{"compound": "YAG (Y3Al5O12)", "system": "Ti_Al center, 16a site, CN = 6 (O), d_avg = 1.92 Å", "method": "G0W0 from r²SCAN + r²SCAN relaxation energies", "remark": "less sure for a partly filled d or f shell; the host's gap may be too narrow; not converged with the cell's size; not checked against measurements", "transition level ε(0/+) measured from the VBM [eV]": 4.68}
{"compound": "Sb adatom defect on a suspended 1T-HfSe2 monolayer", "method": "dielectric-dependent range-separated hybrid r²SCAN", "remark": "depends on the cell's size; such values missed their lab check", "transition level ε(-/0) measured from the VBM [eV]": 1.70, "transition level ε(-/0) measured down from the CBM [eV]": 0.36, "charge-state transition energy E(0/-1) on the absolute vacuum scale [eV]": -4.80}
{"compound": "C-doped puckered SnSe monolayer, C on the Se sublattice, free-standing", "method": "dielectric-dependent range-separated hybrid r²SCAN", "remark": "one charge is never the lowest in HSE06 (negative U); such values missed their lab check", "transition level ε(-/0) measured from the VBM [eV]": 1.08, "transition level ε(-/0) measured down from the CBM [eV]": 1.11, "charge-state transition energy E(0/-1) on the absolute vacuum scale [eV]": -4.00}
{"compound": "O2 Zr1", "space_group": "P42/nmc, no. 137", "system": "Cu_i center", "method": "DD-RSH-CAM", "remark": "a lower state may be missing; less sure for a partly filled d or f shell; this method missed its lab check", "transition level ε(2+/3+) measured from the VBM [eV]": 1.53, "transition level ε(2+/3+) measured down from the CBM [eV]": 5.14, "transition level ε(+/2+) measured from the VBM [eV]": 3.71, "transition level ε(+/2+) measured down from the CBM [eV]": 2.96, "transition level ε(-/+) measured from the VBM [eV]": 5.86, "transition level ε(-/+) measured down from the CBM [eV]": 0.81}
{"compound": "MgO", "space_group": "Fm-3m", "system": "Ba on Mg's site", "method": "HSE06", "remark": "the host's gap may be too narrow", "transition level ε(0/+) measured from the VBM [eV]": 0.56, "transition level ε(0/+) measured down from the CBM [eV]": 5.98}
{"compound": "Ag on In's site in free-standing monolayer InSe", "method": "rev-vdW-DF2", "remark": "such values missed their lab check", "transition level ε(-/0) measured from the VBM [eV]": 1.22, "transition level ε(-/0) measured down from the CBM [eV]": 0.24, "charge-state transition energy E(0/-1) on the absolute vacuum scale [eV]": -4.93, "transition level ε(2-/-) measured from the VBM [eV]": 1.88, "transition level ε(2-/-) measured down from the CBM [eV]": -0.42, "charge-state transition energy E(-1/-2) on the absolute vacuum scale [eV]": -4.28}
{"compound": "Ga1 In1 O4 Zn1", "space_group": "P2/m, no. 10", "system": "P_O center, ordered cation distribution, stable (not metastable) configuration for each charge state", "method": "HSE06", "remark": "its two charges lie on unlike sites or axes; not checked against measurements", "transition level ε(-/+) measured from the VBM [eV]": 2.58, "dε(+1/-1)/dP, referenced to the VBM [meV/GPa]": -10, "pressure coefficient of the energy separation from the (+1/-1) level up to the CBM [meV/GPa]": 33}
{"compound": "β-Si3N4", "system": "Cr_Si center, spin state with total moment 2 μB for defect charge 0 and 3 μB for defect charge -1", "method": "HISS", "remark": "this method missed its lab check", "transition level ε(-/0) measured from the VBM [eV]": 2.67, "transition level ε(-/0) measured down from the CBM [eV]": 3.95}
{"compound": "rhombohedral MoS2", "system": "Cl_S center, 3a site, CN = 3 (Mo), d_avg = 2.40 Å", "method": "r²SCAN+rVV10 with HSE06 band edges", "remark": "a charge may not be stable; this method missed its lab check", "transition level ε(-/0) measured from the VBM [eV]": 1.40, "transition level ε(-/0) measured down from the CBM [eV]": 0.03}
{"compound": "monoclinic HfO2", "space_group": "P21/c", "system": "Si on Hf's site next to a vacancy of O, in its lowest form at each charge", "method": "r2SCAN", "remark": "its two charges lie on unlike sites or axes; not checked against measurements", "transition level ε(0/2+) measured from the VBM [eV]": 3.24, "dε(+2/0)/dP, referenced to the VBM [meV/GPa]": 14, "pressure coefficient of the energy separation from the (+2/0) level up to the CBM [meV/GPa]": -9}
{"compound": "wurtzite ZnO", "space_group": "P63mc", "system": "K on Zn's site, net spin 1 μB at charge 0 and 0 μB at charge -1", "method": "HISS", "remark": "this method missed its lab check", "transition level ε(-/0) measured from the VBM [eV]": 0.85, "transition level ε(-/0) measured down from the CBM [eV]": 2.61}
{"compound": "cubic diamond (C)", "system": "V_C center, most stable geometry for each charge state", "method": "HSE06", "remark": "the spin is unsure", "transition level ε(-/0) measured from the VBM [eV]": 2.25, "dε(0/-1)/dP, referenced to the VBM [meV/GPa]": -1, "pressure coefficient of the energy separation from the (0/-1) level up to the CBM [meV/GPa]": 6}
{"compound": "zinc-blende SiGe", "system": "Cr_Si center, alloy with ordered site occupancies, energetically preferred defect structure taken separately for each charge", "method": "HSE06", "remark": "not checked against measurements", "transition level ε(-/0) measured from the VBM [eV]": 0.65, "dε(0/-1)/dP, referenced to the VBM [meV/GPa]": 0, "pressure coefficient of the energy separation from the (0/-1) level up to the CBM [meV/GPa]": -18}
{"compound": "Cl_Te point defect in suspended monolayer GaTe", "method": "HSE06", "remark": "such values missed their lab check", "transition level ε(0/+) measured from the VBM [eV]": 1.42, "transition level ε(0/+) measured down from the CBM [eV]": 0.76, "charge-state transition energy E(+1/0) on the absolute vacuum scale [eV]": -4.31, "transition level ε(-/0) measured from the VBM [eV]": 1.71, "transition level ε(-/0) measured down from the CBM [eV]": 0.46, "charge-state transition energy E(0/-1) on the absolute vacuum scale [eV]": -4.02}
{"compound": "alpha-quartz SiO2", "space_group": "P3221", "system": "S on O's site, net spin 0 μB at charge +2 and 1 μB at charge +1", "method": "DD-r²SCAN", "remark": "it has rearranged away from the named sites; the same atoms are lower as another defect", "transition level ε(+/2+) measured from the VBM [eV]": 1.46, "transition level ε(+/2+) measured down from the CBM [eV]": 9.12}
{"compound": "Fe-doped 2H-WSe2 monolayer (free-standing) with Fe replacing W and a neighbouring adsorbed H atom", "method": "dielectric-dependent range-separated hybrid r²SCAN", "remark": "the same atoms are lower as another defect; a charge is only barely stable; such values missed their lab check", "transition level ε(2-/-) measured from the VBM [eV]": 2.50, "transition level ε(2-/-) measured down from the CBM [eV]": 0.08, "charge-state transition energy E(-1/-2) on the absolute vacuum scale [eV]": -3.27}
{"compound": "wurtzite GaN", "space_group": "P63mc", "system": "interstitial Rh, in its lowest form at each charge", "method": "HSE06", "remark": "not checked against measurements", "transition level ε(0/+) measured from the VBM [eV]": 1.98, "dε(+1/0)/dP, referenced to the VBM [meV/GPa]": 21, "pressure coefficient of the energy separation from the (+1/0) level up to the CBM [meV/GPa]": 17}
{"compound": "O2_Se in free-standing monolayer 1T-ZrSe2", "method": "r²SCAN+rVV10 + SOC", "remark": "the same atoms are lower as another defect; such values missed their lab check", "transition level ε(0/2+) measured from the VBM [eV]": -0.84, "transition level ε(0/2+) measured down from the CBM [eV]": 1.53, "charge-state transition energy E(+2/0) on the absolute vacuum scale [eV]": -6.68, "transition level ε(2-/0) measured from the VBM [eV]": 0.31, "transition level ε(2-/0) measured down from the CBM [eV]": 0.38, "charge-state transition energy E(0/-2) on the absolute vacuum scale [eV]": -5.52}
{"compound": "an extra Al atom in amorphous AlN", "system": "mean over cells' lowest sites", "method": "HSE06 on r²SCAN geometries", "remark": "not checked against measurements; a learned potential made the glass; an electronic state is unsure; a charge between them is left out, as it didn't stay on the guest", "transition level ε(+/3+) measured from the VBM [eV]": 1.93}
{"compound": "Al7 In1 N8", "space_group": "Cm, no. 8", "system": "B_i center, alloy with ordered site occupancies", "method": "DD-RSH-CAM", "remark": "a lower state may be missing; this method missed its lab check", "transition level ε(-/0) measured from the VBM [eV]": 4.76, "transition level ε(-/0) measured down from the CBM [eV]": 0.46}
{"compound": "alpha-Al2O3", "space_group": "R-3c", "system": "Sb on Al's site, net spin 1 μB at charge -3 and 0 μB at charge -4, in a metastable form at charge -3", "method": "HSE06", "remark": "one charge is never the lowest (negative U); an unsure charge correction", "transition level ε(4-/3-) measured from the VBM [eV]": 7.22, "transition level ε(4-/3-) measured down from the CBM [eV]": 0.89}
{"compound": "Al3 N4 Y1", "space_group": "Cm, no. 8", "system": "Sn_Al center, ordered compound, not a random alloy, Wyckoff site 2a, 4 × N at d_avg = 1.96 Å", "method": "DD-RSH-CAM", "remark": "this method missed its lab check", "transition level ε(-/+) measured from the VBM [eV]": 3.30, "transition level ε(-/+) measured down from the CBM [eV]": 0.97}
{"compound": "Ru-for-Mo substitution in a freestanding 2H-phase MoSe2 monolayer", "method": "r²SCAN+rVV10", "remark": "such values missed their lab check", "transition level ε(-/0) measured from the VBM [eV]": 1.57, "transition level ε(-/0) measured down from the CBM [eV]": 0.00, "charge-state transition energy E(0/-1) on the absolute vacuum scale [eV]": -4.01}
{"compound": "cubic Y2O3", "space_group": "Ia-3, no. 206", "system": "Ag_i center", "method": "DD-RSH-CAM", "remark": "a lower state may be missing; the carriers may be the host's own; less sure for a partly filled d or f shell; the host's gap may be too wide; this method missed its lab check", "transition level ε(+/2+) measured from the VBM [eV]": 1.69, "transition level ε(+/2+) measured down from the CBM [eV]": 5.39}